Calculations on monoclinic BiPt2PdTe (space group P2_1/m) with SCAN (remark: doubtful: the cells may differ in a second way, such as a distortion that only some of them made, so their differences needn't come from the stated change) yield an electronic DOS in a window of about ±0.2 eV centered on the Fermi energy of 0.506 states/eV per atom.

With PBEsol, we obtain for orthorhombic Pt8Nb3Hf (space group Immm) an atomic volume of 16.2 A^3/atom.